{"compound": "Y2MgIr2", "space_group": "Immm", "system": "193Ir Mössbauer spectrum", "method": "DFT (r2SCAN)", "quadrupole splitting ΔEQ of Ir [mm/s]": -4.87, "principal EFG component Vzz at the Ir site [×10²¹ V/m²]": -31.2, "quadrupole asymmetry parameter for iridium": 0.29}
{"compound": "orthorhombic La4AuGe", "space_group": "Pnma", "system": "Mössbauer signal from 197Au nuclei", "method": "DFT (r2SCAN)", "quadrupole splitting ΔEQ of Au [mm/s]": 1.59, "principal EFG component Vzz at the Au site [×10²¹ V/m²]": 15.0, "quadrupole asymmetry parameter for gold": 0.12}
{"compound": "CaTiVIr2", "space_group": "I-4m2", "system": "193Ir Mössbauer spectrum", "method": "DFT (r2SCAN)", "quadrupole splitting ΔEQ of Ir [mm/s]": -4.36, "principal EFG component Vzz at the Ir site [×10²¹ V/m²]": -28.0, "quadrupole asymmetry parameter for iridium": 0.24}
{"compound": "orthorhombic Pd4AuTe", "space_group": "Cmmm", "system": "Mössbauer signal from 197Au nuclei", "method": "DFT (r2SCAN)", "quadrupole splitting ΔEQ of Au [mm/s]": -1.15, "principal EFG component Vzz at the Au site [×10²¹ V/m²]": -10.8, "quadrupole asymmetry parameter for gold": 0.14}
{"compound": "hexagonal BaLaAu2Sb2", "space_group": "P63/mmc", "system": "Mössbauer signal from 197Au nuclei", "method": "r2SCAN+rVV10", "quadrupole splitting ΔEQ of Au [mm/s]": 1.81, "principal EFG component Vzz at the Au site [×10²¹ V/m²]": 17.1, "quadrupole asymmetry parameter for gold": 0.00}
{"compound": "orthorhombic Au2O(SeO3)2", "space_group": "Pba2", "system": "Mössbauer signal from 197Au nuclei", "method": "r2SCAN+rVV10", "quadrupole splitting ΔEQ of Au [mm/s]": -0.55, "principal EFG component Vzz at the Au site [×10²¹ V/m²]": -4.82, "quadrupole asymmetry parameter for gold": 0.68}
{"compound": "Sc4CoIr2", "space_group": "R-3m", "system": "193Ir Mössbauer spectrum", "method": "DFT (r2SCAN)", "quadrupole splitting ΔEQ of Ir [mm/s]": 0.12, "principal EFG component Vzz at the Ir site [×10²¹ V/m²]": 0.75, "quadrupole asymmetry parameter for iridium": 0.57}
{"compound": "orthorhombic Li3IrH6", "space_group": "Pnma", "system": "Mössbauer signal from 193Ir nuclei", "method": "DFT (r2SCAN)", "quadrupole splitting ΔEQ of Ir [mm/s]": 0.63, "principal EFG component Vzz at the Ir site [×10²¹ V/m²]": 4.03, "quadrupole asymmetry parameter for iridium": 0.29}
{"compound": "UIr", "space_group": "Cmcm", "system": "193Ir Mössbauer spectrum", "method": "DFT (r2SCAN)", "quadrupole splitting ΔEQ of Ir [mm/s]": -3.38, "principal EFG component Vzz at the Ir site [×10²¹ V/m²]": -20.1, "quadrupole asymmetry parameter for iridium": 0.76}
{"compound": "tetragonal MoIr", "space_group": "P4/mmm", "system": "Mössbauer signal from 193Ir nuclei", "method": "DFT (r2SCAN)", "quadrupole splitting ΔEQ of Ir [mm/s]": 0.03}
{"compound": "tetragonal TaNbRhAu", "space_group": "P4mm", "system": "Mössbauer signal from 197Au nuclei", "method": "DFT (r2SCAN)", "quadrupole splitting ΔEQ of Au [mm/s]": -1.13, "principal EFG component Vzz at the Au site [×10²¹ V/m²]": -10.7, "quadrupole asymmetry parameter for gold": 0.00}
{"compound": "cubic AuZn", "space_group": "P213", "system": "Mössbauer signal from 197Au nuclei", "method": "DFT (r2SCAN)", "quadrupole splitting ΔEQ of Au [mm/s]": -0.53, "principal EFG component Vzz at the Au site [×10²¹ V/m²]": -5.02, "quadrupole asymmetry parameter for gold": 0.00}
{"compound": "tetragonal Ir2FeGa", "space_group": "P4/mmm", "system": "Mössbauer signal from 193Ir nuclei", "method": "DFT (r2SCAN)", "quadrupole splitting ΔEQ of Ir [mm/s]": -0.38, "principal EFG component Vzz at the Ir site [×10²¹ V/m²]": -2.46, "quadrupole asymmetry parameter for iridium": 0.00}
{"compound": "orthorhombic Hf4IrCu", "space_group": "Cmmm", "system": "Mössbauer signal from 193Ir nuclei", "method": "DFT (r2SCAN)", "quadrupole splitting ΔEQ of Ir [mm/s]": -1.35, "principal EFG component Vzz at the Ir site [×10²¹ V/m²]": -8.06, "quadrupole asymmetry parameter for iridium": 0.73}
{"compound": "orthorhombic Mg6Rh5Ir", "space_group": "Immm", "system": "Mössbauer signal from 193Ir nuclei", "method": "DFT (r2SCAN)", "quadrupole splitting ΔEQ of Ir [mm/s]": -0.14, "principal EFG component Vzz at the Ir site [×10²¹ V/m²]": -0.88, "quadrupole asymmetry parameter for iridium": 0.38}
{"compound": "tetragonal Y5Ir2Au", "space_group": "I4/mcm", "system": "Mössbauer signal from 193Ir nuclei", "method": "DFT (r2SCAN)", "quadrupole splitting ΔEQ of Ir [mm/s]": -2.82, "principal EFG component Vzz at the Ir site [×10²¹ V/m²]": -17.9, "quadrupole asymmetry parameter for iridium": 0.33}
{"compound": "tetragonal BaMg2IrZn", "space_group": "P4/mmm", "system": "Mössbauer signal from 193Ir nuclei", "method": "DFT (r2SCAN)", "quadrupole splitting ΔEQ of Ir [mm/s]": -1.89, "principal EFG component Vzz at the Ir site [×10²¹ V/m²]": -12.2, "quadrupole asymmetry parameter for iridium": 0.00}
{"compound": "Y2RhIrGa2", "space_group": "Pmc21", "system": "193Ir Mössbauer spectrum", "method": "DFT (r2SCAN)", "quadrupole splitting ΔEQ of Ir [mm/s]": 1.70, "principal EFG component Vzz at the Ir site [×10²¹ V/m²]": 10.9, "quadrupole asymmetry parameter for iridium": 0.23}
{"compound": "tetragonal NbMnAu2", "space_group": "P4/mmm", "system": "Mössbauer signal from 197Au nuclei", "method": "DFT (r2SCAN)", "quadrupole splitting ΔEQ of Au [mm/s]": -0.96, "principal EFG component Vzz at the Au site [×10²¹ V/m²]": -9.05, "quadrupole asymmetry parameter for gold": 0.00}
{"compound": "trigonal Hf4Ir2Cu3", "space_group": "P-3m1", "system": "Mössbauer signal from 193Ir nuclei", "method": "DFT (r2SCAN)", "quadrupole splitting ΔEQ of Ir [mm/s]": 0.73, "principal EFG component Vzz at the Ir site [×10²¹ V/m²]": 4.72, "quadrupole asymmetry parameter for iridium": 0.00}
{"compound": "monoclinic AuPCl4", "space_group": "P21/c", "system": "Mössbauer signal from 197Au nuclei", "method": "r2SCAN+rVV10", "quadrupole splitting ΔEQ of Au [mm/s]": -5.35, "principal EFG component Vzz at the Au site [×10²¹ V/m²]": -49.4, "quadrupole asymmetry parameter for gold": 0.36}
{"compound": "tetragonal Sc5AuGa2", "space_group": "I4/mcm", "system": "Mössbauer signal from 197Au nuclei", "method": "DFT (r2SCAN)", "quadrupole splitting ΔEQ of Au [mm/s]": -0.46, "principal EFG component Vzz at the Au site [×10²¹ V/m²]": -4.30, "quadrupole asymmetry parameter for gold": 0.00}
{"compound": "tetragonal Sc2Ni3IrSi4", "space_group": "P-4m2", "system": "Mössbauer signal from 193Ir nuclei", "method": "DFT (r2SCAN)", "quadrupole splitting ΔEQ of Ir [mm/s]": -0.83, "principal EFG component Vzz at the Ir site [×10²¹ V/m²]": -5.36, "quadrupole asymmetry parameter for iridium": 0.00}
{"compound": "hexagonal LaIr3AuB", "space_group": "P6/mmm", "system": "Mössbauer signal from 197Au nuclei", "method": "DFT (r2SCAN)", "quadrupole splitting ΔEQ of Au [mm/s]": -2.66, "principal EFG component Vzz at the Au site [×10²¹ V/m²]": -25.1, "quadrupole asymmetry parameter for gold": 0.00}
{"compound": "rhombohedral CuAu3Te2", "space_group": "R-3m", "system": "Mössbauer signal from 197Au nuclei", "method": "r2SCAN+rVV10", "quadrupole splitting ΔEQ of Au [mm/s]": -4.57, "principal EFG component Vzz at the Au site [×10²¹ V/m²]": -42.6, "quadrupole asymmetry parameter for gold": 0.25}
{"compound": "La6IrP2Se3", "space_group": "C2/m", "system": "193Ir Mössbauer spectrum", "method": "r2SCAN+rVV10", "quadrupole splitting ΔEQ of Ir [mm/s]": 3.36, "principal EFG component Vzz at the Ir site [×10²¹ V/m²]": 21.1, "quadrupole asymmetry parameter for iridium": 0.45}
{"compound": "rhombohedral Ba6Rh2PtAu", "space_group": "R3", "system": "Mössbauer signal from 197Au nuclei", "method": "DFT (r2SCAN)", "quadrupole splitting ΔEQ of Au [mm/s]": -1.25, "principal EFG component Vzz at the Au site [×10²¹ V/m²]": -11.8, "quadrupole asymmetry parameter for gold": 0.00}
{"compound": "orthorhombic Gd2AuGe", "space_group": "Amm2", "system": "Mössbauer signal from 197Au nuclei", "method": "DFT (r2SCAN)", "quadrupole splitting ΔEQ of Au [mm/s]": 2.31, "principal EFG component Vzz at the Au site [×10²¹ V/m²]": 20.4, "quadrupole asymmetry parameter for gold": 0.66}
{"compound": "orthorhombic La3AuZn3", "space_group": "Imm2", "system": "Mössbauer signal from 197Au nuclei", "method": "DFT (r2SCAN)", "quadrupole splitting ΔEQ of Au [mm/s]": 4.59, "principal EFG component Vzz at the Au site [×10²¹ V/m²]": 43.1, "quadrupole asymmetry parameter for gold": 0.19}
{"compound": "Mg2FeIrO6", "space_group": "R3", "system": "193Ir Mössbauer spectrum", "method": "DFT (r2SCAN)", "quadrupole splitting ΔEQ of Ir [mm/s]": 3.06, "principal EFG component Vzz at the Ir site [×10²¹ V/m²]": 19.8, "quadrupole asymmetry parameter for iridium": 0.03}
{"compound": "monoclinic Pd12Ag5Au", "space_group": "C2/m", "system": "Mössbauer signal from 197Au nuclei", "method": "DFT (r2SCAN)", "quadrupole splitting ΔEQ of Au [mm/s]": 0.25}
{"compound": "orthorhombic Ta6Nb5Au", "space_group": "Immm", "system": "Mössbauer signal from 197Au nuclei", "method": "DFT (r2SCAN)", "quadrupole splitting ΔEQ of Au [mm/s]": -0.30, "principal EFG component Vzz at the Au site [×10²¹ V/m²]": -2.54, "quadrupole asymmetry parameter for gold": 0.86}